{"compound": "bare Cu(111) surface", "system": "C atom (in C4H10AlO; bonded to 3 H and C; one of 2 alike) of the adsorbed product of the step AlMe2(OiPr) → AlMe(OiPr)* + Me*, areal coverage of 1.14 per square nanometer", "method": "RPBE ΔSCF on r2SCAN+rVV10 geometries", "remark": "its lab check passed, but had no case like this; the product may have lower forms", "C 1s binding energy (referenced to the Fermi level, calibrated to one measured line) [eV]": 284.70}
{"compound": "tetragonal (P4mm) KNbO3(001) sandwiched between SrO-terminated SrNbO3(001) electrodes under short-circuit conditions", "system": "17 cation planes thick, ending in NbO2, cubic perovskite SrNbO3 strained to fit the film, started as one domain, polarity named as it started, planes counted from the interface that the polarization points away from", "method": "r2SCAN+rVV10", "remark": "not checked against measurements; the film split into two opposed domains, so its polarization and field are only means", "cation–anion polar displacement along the film normal in cation plane 7 [Å]": 0.13, "cation–anion polar displacement along the film normal in cation plane 8 [Å]": 0.07, "cation–anion polar displacement along the film normal in cation plane 9 [Å]": 0.07, "cation–anion polar displacement along the film normal in cation plane 10 [Å]": 0.02, "cation–anion polar displacement along the film normal in cation plane 11 [Å]": -0.01, "cation–anion polar displacement along the film normal in cation plane 12 [Å]": -0.04}
{"compound": "adsorbed SiH3N(CH3)2 on the silicon-terminated (110) surface of Mo3Si already bearing 3.7 N(CH3)2 per square nanometer", "system": "lateral cell area: 1.35 nm²", "method": "RPBE//rev-vdW-DF2", "remark": "the same calculation in rev-vdW-DF2 missed its lab check on clean surfaces; the layer rearranges into a higher form than its reference, and a lower one may exist; the search may have missed a lower arrangement of the layer", "chemisorption or physisorption energy (negative if bound) [eV]": -0.19, "change in E_ads with respect to the pristine surface (positive = less strongly bound) [eV]": 0.91}
{"compound": "wurtzite gallium nitride", "space_group": "P63mc", "system": "N_i–Mn_Ga center, most stable geometry for each charge state", "method": "r2SCAN", "remark": "not checked against measurements", "relaxation volume in charge state 0 [Å³]": 11.0, "slope of the defect formation energy versus biaxial strain in the (001) plane (tensile positive) for charge state 0 [meV/%]": -250, "strain sensitivity of the defect formation energy under [100] uniaxial tensile stress, signed minimum over orientations (q = 0) [meV/%]": -125, "highest slope of formation energy vs. tensile strain among defect orientations, uniaxial stress along [100], charge 0 [meV/%]": -3}
{"compound": "AlP", "space_group": "F-43m", "system": "in shear on (111) along [11-2], other stresses relaxed", "method": "r2SCAN", "d(Al–P) of the most stretched bond at shear strain γ = 17.5% [Å]": 2.388, "d(Al–P) of the most stretched bond at shear strain γ = 21% [Å]": 2.395, "d(Al–P) of the most stretched bond at shear strain γ = 24.5% [Å]": 2.402, "d(Al–P) of the most stretched bond at shear strain γ = 28% [Å]": 2.411, "d(Al–P) of the most stretched bond at shear strain γ = 31.5% [Å]": 2.420, "d(Al–P) of the most stretched bond at shear strain γ = 35% [Å]": 2.430}
{"compound": "pentatitanium trisilicide (Ti5Si3)", "space_group": "P63/mcm", "system": "Os in solid solution, chemical potentials bounded by the elemental phases or spontaneous vacancy formation, competing compounds not considered", "method": "PBEsol on r2SCAN geometries", "remark": "the same calculation in r2SCAN missed its lab check", "activation energy for Ti-vacancy-mediated diffusion at equilibrium under Ti-rich conditions, referenced to the most stable site [eV]": 6.54, "activation energy for Ti-vacancy-mediated diffusion at equilibrium under Si-rich conditions, referenced to the most stable site [eV]": 4.77}
{"compound": "amorphous 3:2:1 indium-gallium-zinc oxide", "system": "O atom (bonded to 3 In and 1 Ga at 1.99 to 2.28 Å), quenched, defect-free, sample ID 8", "method": "HSE06 on r2SCAN geometries", "remark": "such values missed their lab check; a learned potential made the glass; the sign means little, as η is near 1", "C_Q(¹⁷O) [MHz]": -3.23}
{"compound": "bare Mo(110) surface", "system": "Cl atom (bonded to 3 Mo of the surface) of reacted WOCl4 (split into Cl3OW (on Mo) and Cl (on Mo)), areal coverage of 0.89 per square nanometer", "method": "PBEsol ΔSCF on r2SCAN+rVV10 geometries", "remark": "its lab check passed, but had no case like this; other products may be lower", "Cl 2p3/2 binding energy (referenced to the Fermi level, calibrated to one measured line) [eV]": 199.44}
{"compound": "an O vacancy in amorphous Ga-Zn oxide (Ga:Zn = 1:5)", "system": "150-atom sample no. 1", "method": "HSE06 + transition-state theory with r2SCAN prefactors", "remark": "a learned potential made the glass; not checked against measurements", "log10 of the defect diffusivity in cm²/s, charge +2, 100 °C": -20.9, "log10 of the defect diffusivity in cm²/s, charge +2, 200 °C": -16.7, "log10 of the defect diffusivity in cm²/s, charge +2, 300 °C": -14.1, "log10 of the defect diffusivity in cm²/s, charge +2, 400 °C": -12.2}
{"compound": "bare α-quartz SiO2(0001), closed by siloxane bridges", "system": "reaction GaMe3 → GaMe2* + Me* (dissociative adsorption), 1.44 nm² cell", "method": "r2SCAN+rVV10", "remark": "this method missed its lab check on barriers; may be largely strain", "energy barrier relative to the adsorbed reactants [eV]": 2.98, "transition-state energy relative to the separated reactants [eV]": 2.48, "overall kinetic barrier (largest E_later − E_earlier over all pairs of states) [eV]": 2.98}
{"compound": "amorphous 2:1:2 indium-gallium-zinc oxide", "system": "O atom (of a hydroxyl; neighbours Ga at 1.98 Å (which has 4 O), In at 2.24 Å (5 O), In at 2.31 Å (6 O); H at 1.031 Å; 1.03 Å from the defect) at interstitial H (charge +1; as a hydroxyl; nearest metals In at 2.6 Å, In at 2.7 Å, Ga at 2.7 Å, In at 2.8 Å and In at 3.0 Å)", "method": "LAK on r2SCAN geometries", "remark": "such values missed their lab check; a learned potential made the glass; the sign means little, as η is near 1", "C_Q(¹⁷O) [MHz]": -3.11, "EFG asymmetry parameter η": 0.81}
{"compound": "aqueous Si-N bond scission in Si(OSiH3)2(NH2)-NHSiH3, a silicon oxynitride cluster, by 2 HF", "system": "microsolvated by 3 additional H2O, c(preassociated etchant) = 1 mol/L, associative path", "method": "ωB97M-V/C-PCM//B3LYP-D4", "remark": "this method missed its lab check; the change with temperature is unreliable; probably overstates the barrier, as another protonated group would leave first; rough, as its top isn't a saddle; ωB97M-V's Si-N barriers are far below those from measured etch rates", "log10 of the reaction rate per bond in 1/s from the Eyring equation at 80 °C with the preassociated etchant complex at 1 M": 9.3}
{"compound": "bond cleavage in Ti(CH3)Cl3* giving Ti(CH2)Cl3* + H* on Si-terminated C54-TiSi2(111) after preadsorption of 10.3 Cl atoms nm⁻²", "system": "lateral cell area: 1.36 nm²", "method": "optB88-vdW//rev-vdW-DF2", "remark": "the same calculation in rev-vdW-DF2 missed its lab check on clean surfaces' barriers; the layer has a lower arrangement that the search missed; the surface itself rearranges; counts from the reactant's rearranged layer; the top may be too high, as its layer is in a higher form than the reactant's; may include a further rebuilding of the surface", "transition-state energy relative to the gas-phase reactant [eV]": 1.26}
{"compound": "CH3-passivated Si(111) surface with every top Si atom bonded to one CH3", "system": "one impact of a neutral 25 eV Ar atom, normal incidence, aimed 0.1 Å from the highest Si atom, on a line passing 0.96 Å from an H 2.3 Å above the top and 0.99 Å from an H 2.3 Å above the top, slab at 0 K", "method": "r2SCAN molecular dynamics", "remark": "one trajectory, not a mean", "kinetic energy of the atoms remaining in or on the target in the last MD frame (366 fs) [eV]": 4.41, "potential energy change at the end of the simulation (366 fs) [eV]": 10.15, "energy dissipated by the damping representing the surrounding solid by the end of the 366 fs run [eV]": 10.25}
{"compound": "gas-phase dissociative ionization e⁻ + Hf(NiPr2)(OMe)3 → Hf(OMe)3⁺ + NiPr2 + 2 e⁻", "method": "ωB97M-V//ωB97X-D3(BJ)", "remark": "not checked against measurements", "0 K thermochemical threshold energy [eV]": 9.96}
{"compound": "a free-standing (-111) film of 6 cation layers cut from monoclinic (P21/c) HfO2", "system": "2×1 cell, bare, doped with 2 La for Hf and 1 O vacancy per 87 Å² cell, dopants in the middle layers", "method": "r2SCAN on r2SCAN+rVV10 geometries", "remark": "not checked against measurements", "solution energy E_sol of La from hexagonal La2O3, with release of monoclinic HfO2 [eV per La]": 1.249, "magnitude of the doping-induced change in the vacuum-level step [eV]": 0.41}
{"compound": "the gas-phase ion-pair formation e⁻ + SiF(NMe2) → SiF⁻ + NMe2⁺ (rearranged) + e⁻", "method": "CCSD(T)//ωB97X-D3(BJ)", "remark": "not checked against measurements", "0 K thermochemical threshold energy [eV]": 9.13}
{"compound": "In-Zn-O in the amorphous phase (In:Zn at. ratio 1:2)", "system": "O atom (neighbours Zn at 1.98 Å (which has 4 O), Zn at 2.00 Å (5 O), In at 2.21 Å (6 O), In at 2.36 Å (6 O)), quenched, defect-free, sample ID 7, 1 eV broadening applied, energy calibrant: measured ZnO peak", "method": "LAK with a full core hole on r2SCAN geometries", "remark": "such values missed their lab check; a learned potential made the glass", "O K-edge onset energy (σ = 0.25 Mb) [eV]": 531.49, "O K-edge XAS centroid (528–548 eV) [eV]": 538.19, "oxygen K-edge absorption peak energy (1st of 3 peaks) [eV]": 533.0, "O K-edge absorption peak energy (2nd of 3 peaks) [eV]": 537.3, "O K-edge absorption peak energy (3rd of 3 peaks) [eV]": 544.7}
{"compound": "the reaction SiH2OC(CH3)(CHC(CH3)(O))* → SiHOC(CH3)(CHC(CH3)(O))* + H* on Ir(100)", "method": "optB88-vdW//rev-vdW-DF2", "remark": "the same calculation in rev-vdW-DF2 missed its lab check; the saddle is mainly another motion than the bond's breaking", "barrier height from the adsorbed reactant to the transition state [eV]": 0.25}
{"compound": "the gas-phase dissociative electron attachment e⁻ + AsMe2(OiPr) → AsMe(OiPr)⁻ + CH3", "method": "B2GP-PLYP-D3(BJ)//ωB97X-D3(BJ)", "remark": "not checked against measurements", "0 K thermochemical threshold energy [eV]": 1.91}
{"compound": "rutile TiO2 with 2 Sc for Ti and 1 O vacancy in 8 formula units", "system": "lowest arrangement found, (110) film clamped to the lattice of RuO2, space group Imm2", "method": "LDA", "remark": "not checked against measurements; for one orientation of the dopants; the film keeps a shear from its dopants' order", "in-plane lattice-mismatch strain via basal parameter a (negative if compressive) [%]": -3.60, "in-plane misfit strain from the c lattice constant (tensile positive) [%]": 1.79}
{"compound": "rutile tin dioxide", "space_group": "P42/mnm", "system": "Ga_Sn–Al_Sn center, charge -1, spin 1/2, about Cs symmetry, nucleus: Sn with 6 O at 2.04 to 2.11 Å, 3.6 Å from the atom with the most spin", "method": "DD-PBE0 on HSE06 geometries", "remark": "the isotropic part lacks core polarization", "a_iso(¹¹⁹Sn) [MHz]": 13.8, "¹¹⁹Sn dipolar hyperfine coupling T (A∥ = a_iso + 2T) [MHz]": -0.50}
{"compound": "HZO (HfZrO4)", "space_group": "Pc", "system": "Mn_Hf, polar orthorhombic phase, Hf and Zr in alternate (001) planes, charge -2, spin 5/2, about C1 symmetry, nucleus: O with 1 Hf at 2.08 Å, 2 Zr at 2.11 to 2.20 Å and 1 Mn at 2.34 Å, 2.34 Å from the atom with the most spin", "method": "HSE06", "smallest-magnitude principal value of the ¹⁷O hyperfine tensor [MHz]": -4.52, "principal component of A(¹⁷O) with the second-largest magnitude [MHz]": -4.82, "¹⁷O A-tensor eigenvalue of largest magnitude [MHz]": -8.30, "core correction A_1c to the ¹⁷O Fermi-contact hyperfine coupling [MHz]": 0.57}
{"compound": "Ta2O5 glass", "system": "reaction Ta-O + CH3OH → Ta-OCH3 + H-O of one molecule with one Ta-O bond, one site chosen for a low-lying TS, d(Ta–O) = 1.9 Å, ∠Ta–O–Ta = 130°, 6 O on the attacked Ta, 2 Ta on the leaving O", "method": "PBE0-D3(BJ) on r2SCAN+rVV10 geometries", "remark": "barely checked against measurements; a learned potential made the glass; other bonds change too; probably about 0.2 eV too low, to judge by coupled cluster on molecules; the search is unsure in glasses with a metal; the attacked bond doesn't fully break", "relative TS energy ΔE_TS (w.r.t. the gas-phase reactant and guest-free glass) [eV]": 0.16, "activation energy relative to the molecule's lowest-energy state next to the bond [eV]": 0.36}
{"compound": "gallium antimonide-I", "system": "Er_Ga, uncharged, Er shifted off its lattice site, akin to an interstitial next to a vacancy, 1E20 defects per cm³", "method": "PBEsol (partly with r2SCAN force constants) + T-matrix and Boltzmann transport", "remark": "the same calculation in r2SCAN missed its lab check; from a small supercell, whose images affect the defect strongly; the host's gap nearly or wholly closes in this functional", "mean defect-induced phonon scattering rate at 0.5 THz [ns⁻¹]": 0.46, "mean defect-induced phonon scattering rate at 1 THz [ns⁻¹]": 56, "mean defect-induced phonon scattering rate at 1.5 THz [ns⁻¹]": 82, "mean defect-induced phonon scattering rate at 2 THz [ns⁻¹]": 130, "mean defect-induced phonon scattering rate at 3 THz [ns⁻¹]": 170}
{"compound": "α-Ga2O3 (R-3c) containing 1.3×10²¹ cm⁻³ substitutional Ce on Ga sites (3.12% site fraction)", "system": "neutral dopants in a periodic supercell, undoped r2SCAN lattice parameters, without SOC", "method": "r2SCAN", "remark": "not checked against measurements; dopant states pin the Fermi level, so the carrier count is an estimate; the valence band edge is ill-defined", "mean energy of the lowest majority-spin Ce f level in the conduction band (above the valence band edge) [eV]": 4.16, "bottom of the lowest majority-spin Ce f level in the conduction band (above the valence band edge) [eV]": 4.14, "top of the lowest majority-spin Ce f level in the conduction band (above the valence band edge) [eV]": 4.16, "filling of the lowest majority-spin Ce f level in the conduction band [%]": 91, "share on Ce of the lowest majority-spin Ce f level in the conduction band [%]": 97}
{"compound": "Ru(0001), with a quarter layer of O in hcp hollows (2×2)", "system": "band of the symmetric Pt-C stretch of CH3 bonded to Pt (one mode per cell) at the reacting site after the step Pt(MeCp)Me3 → C9H15Pt* + H* (Pt(MeCp)Me3 dissociates at a C-H bond of the ring's methyl), 1.0 nm² cell", "method": "rev-vdW-DF2", "remark": "not checked against measurements; the product may have lower forms", "infrared band strength per cell for out-of-plane polarisation [km/mol]": 11}
{"compound": "added Zr atom in a-InGaZnO4", "system": "net charge +4, mean of the cells", "method": "r2SCAN", "remark": "not checked against measurements; a learned potential made the glass; a lower path may be missing", "migration barrier over 10 Å from the lowest-energy site [eV]": 4.03}
{"compound": "zirconium (Zr)", "space_group": "P63/mmc", "system": "magnesium diffusion by exchange with a vacancy, Zr-site substitutional–vacancy pair, vacancy also on the Zr site", "method": "RPBE on r2SCAN geometries", "remark": "the same calculation in r2SCAN missed its lab check on differences between solutes", "diffusion activation energy at the equilibrium vacancy concentration [eV]": 2.75, "activation energy for diffusion with a frozen-in vacancy concentration [eV]": 0.69}
{"compound": "the transition state of the gas-phase protolysis W(CH3O)Br4 + CH3OH → W(CH3O)2Br3 + HBr", "system": "doublet path", "method": "ωB97X-D3(BJ)", "W-Br distance (breaking bond) [Å]": 2.79, "MBO(W–Br) for the breaking bond": 0.45, "H-O distance (breaking bond) [Å]": 1.48, "MBO(H–O) for the breaking bond": 0.18, "W···O separation in the nascent bond [Å]": 1.94, "W–O Mayer bond order (forming bond)": 0.89}
{"compound": "PH3 adsorbed on AlN(10-10), with one OH on each top Al and one H on each top N", "system": "coverage 1.08 per nm², intact", "method": "ωB97M-V//r2SCAN+rVV10", "remark": "not checked against measurements; the surface is metastable, as it has a lower form", "E_slab+ads − E_slab − E_ads,free [eV]": -0.33}
{"compound": "wurtzite AlN alloyed with Mg and Ti at 16.7% and 16.7% of the cation sites, respectively", "system": "(0001) film, +2% biaxial strain, one Al32Mg8Ti8N48 SQS, lowest-barrier unconstrained switching path found, 48 f.u.", "method": "HSE06 on r2SCAN+rVV10 geometries", "remark": "not checked against measurements", "ferroelectric switching barrier [meV per formula unit]": 58.4}